Simulation summary

At the r²SCAN level, V₈Al₄CN₃ (space group P3̄m1, no. 164) shows an E_f of -0.8 eV/atom.

At the PET-MAD-S 1.6 (machine-learned potential) level, Ag₆Cu (space group R3̄m, no. 166) shows an E_f of 0.0 eV/atom.

At the BLYP level, NbW₂Ge₂Si₄ (space group I4mm, no. 107) (remark: doubtful: it includes the strain energy of another functional's geometry) shows an E_f of 0.1 eV/atom.

At the HSE level, CaY₂Zn₂ (space group P4/mbm, no. 127) (remark: doubtful: it includes the strain energy of another functional's geometry) shows an E_f of -0.2 eV/atom.

At the SCAN level, MgAl₂Se₄ (space group I4̄2m, no. 121) (remark: doubtful: it includes the strain energy of another functional's geometry) shows an E_f of -1.1 eV/atom.

At the SOGGA level, SrCuSn₂ (space group Cmcm, no. 63) (remark: doubtful: it includes the strain energy of another functional's geometry) shows an E_f of -0.5 eV/atom.

According to GGA-PBEsol, Co₄NiPt₄Cu (space group Cm, no. 8) has an E_f of 0.0 eV/atom.

At the SevenNet-l3i5 (machine-learned potential) level, layered perovskite Sr₂Nb₂O₇ (space group Cmc2₁, no. 36) shows an E_f of -2.9 eV/atom.

According to GGA-PBEsol, WInO₄ (space group P2₁/c, no. 14) has an E_f of -1.9 eV/atom.

At the HSE level, Ti2Fe3Sb2 (space group R3m) (remark: doubtful: it includes the strain energy of another functional's geometry) shows an E_f of 0.0 eV/atom.

According to rev-vdW-DF2, Cs₂AgPbBrCl₅ (space group I4, no. 79) (remark: doubtful: it includes the strain energy of another functional's geometry) has an E_f of -1.4 eV/atom.

According to rVV10, MnNi₂S₆ (space group C2/m, no. 12) has an E_f of -0.5 eV/atom.

According to GGA-PBEsol, Au₅Ag₂Al (space group Pbam, no. 55) has an E_f of -0.2 eV/atom.

At the r²SCAN level, AgSn5 (space group Cmmm) shows an E_f of 0.2 eV/atom.

At the TM level, Hf₃NbC₂Si₂ (space group P3m1, no. 156) (remark: doubtful: it includes the strain energy of another functional's geometry) shows an E_f of -0.8 eV/atom.

At the HSE level, Au₄Cu₂Zn₃ (space group C2/m, no. 12) shows an E_f of -0.2 eV/atom.

According to LDA, ZrMnCu4 (space group F-43m) has an E_f of 0.0 eV/atom.

At the SevenNet-0 (machine-learned potential) level, Hf₃Si₂ (space group P4/mbm, no. 127) shows an E_f of -0.8 eV/atom.

At the r2SCAN+SOC level, Po₃Se (space group Im3̄m, no. 229) (remark: doubtful: it includes the strain energy of another functional's geometry) shows an E_f of 0.1 eV/atom.

At the HSE level, TiAu₃Zn₃ (space group R3̄, no. 148) (remark: doubtful: it includes the strain energy of another functional's geometry) shows an E_f of -0.2 eV/atom.

According to MACE-MPA-0 (machine-learned potential), ZrTi₃V₂C₆ (space group C2/m, no. 12) has an E_f of -0.7 eV/atom.

According to r2SCAN+D3(BJ), a sheet of ScTe3 (space group Cmcm) (1 layer) has an E_f of -0.8 eV/atom.

According to r2SCAN+rVV10, Fe₂Al (space group I4/mmm, no. 139) (remark: doubtful: it includes the strain energy of another functional's geometry) has an E_f of -0.2 eV/atom.

According to PET-OMAD-S+D3(BJ) (machine-learned potential), Al₄SnSiSe₂ (space group I4̄, no. 82) has an E_f of -0.2 eV/atom.

According to GGA-PBEsol, HfVO₄ (space group Pmmm, no. 47) has an E_f of -2.8 eV/atom.

At the LDA level, Y₃ScIr₄ (space group P4/mmm, no. 123) (remark: doubtful: it includes the strain energy of another functional's geometry) shows an E_f of -0.8 eV/atom.

At the PET-OMat-S (machine-learned potential) level, B₅PAs₃Sb (space group R3m, no. 160) shows an E_f of 0.1 eV/atom.

According to GGA-PBEsol, CdZnTe₂ (space group I4̄2d, no. 122) has an E_f of -0.4 eV/atom.

At the TM level, SrZn₂P₂ (space group I4/mmm, no. 139) (remark: doubtful: it includes the strain energy of another functional's geometry) shows an E_f of -0.6 eV/atom.

According to HSE, HfTa₅Ir₁₀ (space group P2/m, no. 10) (remark: doubtful: it includes the strain energy of another functional's geometry) has an E_f of -0.8 eV/atom.

According to HSE, CaLaCuTe₃ (space group P2₁/m, no. 11) has an E_f of -1.4 eV/atom.

According to MS-PBEl, Nb₄SeS (space group Imma, no. 74) (remark: doubtful: it includes the strain energy of another functional's geometry) has an E_f of -0.6 eV/atom.